Simulation summary

When Sn$_{2}$BiNbO$_{6}$ (R3, rhombohedral) (+4.5% strain along [11$\bar{2}$0], no Poisson relaxation) is calculated with evGW@r2SCAN, the calculated E$_{g}$^dir is 4.258 eV.
When PbGeBr$_{4}$ (C2, monoclinic) is calculated with r2SCAN+rVV10+SOC, the calculated E$_{g}$^dir is 2.479 eV.
When ordered Rb$_{0.5}$Li$_{0.5}$HBrCl (C2, monoclinic) (ε_[010] = +2.4%, uniaxial) is calculated with DFT-HSE06, the calculated E$_{g}$^dir is 5.654 eV and the hole conductivity effective mass (directional harmonic mean) is 1.774 mₑ.
We ran LDA+U+SOC on BaLaAlO$_{4}$ (I4mm, tetragonal) and found that its calculated E$_{g}$^dir is 2.659 eV.
When Ca$_{2}$AgBiS$_{4}$ (P2/m, monoclinic) (cell parameters taken from Ca$_{2}$AgBiSe$_{4}$) is calculated with DFT-HSE06, the calculated E$_{g}$^dir is 1.975 eV.
We ran WC on Mg$_{3}$Zn$_{4}$S$_{5}$Se$_{2}$ (R3m, rhombohedral) and found that its calculated E$_{g}$^dir is 1.981 eV.
When GeSb4Se7 (P-3m1) (+0.5% uniaxial strain along [1-100]) is calculated with SCAN+rVV10 (remark: doubtful: the gap is so narrow that the bands may be crossed or inverted), the calculated E$_{g}$^dir is 0.120 eV.
When LaTiNO$_{2}$ (Pmma, orthorhombic) is calculated with DFT-HSE06, the calculated E$_{g}$^dir is 1.775 eV.
We ran M06-SX on C$_{28}$H$_{14}$I$_{2}$N$_{4}$ (P$\bar{1}$, triclinic) and found that its calculated E$_{g}$^dir is 0.504 eV.
Measurements on unstrained ZnO (P63mc) find a band gap of 3.2 eV (bulk). We ran DFT-HSE06 on rock-salt ZnO (Fm-3m) (-1.5% uniaxial strain along [111], other dimensions held) and found that its calculated E$_{g}$^dir is 3.979 eV, its energy difference ΔE with respect to the unstrained lattice is 2.251 meV/atom and its applied uniaxial stress (σ > 0 for tension) is -4.912 GPa.
We ran HSE06@PBE on ordered Sn$_{0.25}$Ge$_{0.75}$O$_{2}$ (C2/m, monoclinic) (ε_[100] = +2%, uniaxial) and found that its calculated E$_{g}$^dir is 3.090 eV.
When C$_{6}$H$_{3}$Cl$_{2}$NO$_{2}$ (P2$_{1}$/m, monoclinic) (external pressure of 6 GPa) is calculated with GW (G₀W₀@r2SCAN), the calculated E$_{g}$^dir is 4.370 eV.
We ran DD-RSH-CAM on CaLi4As2 (C2/m) (on the lattice of CaLi4P2) and found that its calculated E$_{g}$^dir is 2.707 eV.
When BiGa$_{2}$AlN$_{4}$ (I$\bar{4}$, tetragonal) is calculated with WC, the calculated E$_{g}$^dir is 1.264 eV.
When C$_{5}$H$_{5}$BO$_{4}$ (P2$_{1}$/c, monoclinic) (biaxially strained by +1.2% in the (001) plane) is calculated with DD-RSH-CAM, the calculated E$_{g}$^dir is 5.402 eV.
When vacancy-ordered double perovskite Rb$_{2}$SeBr$_{6}$ is calculated with DD-r2SCANH, the calculated E$_{g}$^dir is 3.634 eV.
We ran evGW0@r2SCAN on Ca2PbO4 (I4/mmm) and found that its calculated E$_{g}$^dir is 3.326 eV.
We ran HSE06+D3 on HP1-silicon(IV) sulfide (ε_[001] = -3.6%, uniaxial) and found that its calculated E$_{g}$^dir is 4.532 eV, its hole conductivity effective mass (directional harmonic mean) is 1.407 mₑ, its energy difference ΔE with respect to the unstrained lattice is 5.249 meV/atom and its applied uniaxial stress (σ > 0 for tension) is -1.793 GPa.
We ran optB88-vdW on ZrPtS$_{4}$ (P2/m, monoclinic) (ε_[001] = +0.5%, uniaxial) and found that its calculated E$_{g}$^dir is 0.901 eV.
When ordered Mg$_{0.5}$Zn$_{0.5}$Te (Pmn2$_{1}$, orthorhombic) (+3% strain along [100], no Poisson relaxation) is calculated with LAK, the calculated E$_{g}$^dir is 2.313 eV.
We ran DFT-HSE06 on Lu$_{3}$AlO$_{6}$ (Cmc2$_{1}$, orthorhombic) and found that its calculated E$_{g}$^dir is 5.816 eV.
We ran PBEsol+D3(BJ) on C$_{16}$H$_{24}$Cl$_{2}$N$_{2}$O$_{4}$ (P$\bar{1}$, triclinic) (biaxially strained by -2% in the (001) plane) and found that its calculated E$_{g}$^dir is 1.584 eV.
We ran DFT-HSE06 on ordered Sn$_{1.5}$Ge$_{1.5}$Cl$_{8}$ (P1, triclinic) (ε_[100] = +1.5%, uniaxial) and found that its calculated E$_{g}$^dir is 2.460 eV and its hole conductivity effective mass (directional harmonic mean) is 1.115 mₑ.
When CsK2TlCl4 (P2/m) (+1% biaxial strain in the (010) plane) is calculated with DFT-HSE06, the calculated E$_{g}$^dir is 5.021 eV and the median optical excitation energy is 10.00 eV.